Computed values

With HSE06, we obtain for ZnS [P3m1] (+5.4% [0001]/[1-100] shear strain) a theoretical smallest direct gap of 3.298 eV. Experiment gives unstrained ZnS (sphalerite, F-43m) a band gap of 3.6 eV. With WC, we obtain for AlBP2 [R3m] (at a pressure of 8 GPa) (remark: doubtful: the gap is so narrow that the bands may be crossed or inverted) a theoretical smallest direct gap of 1.447 eV.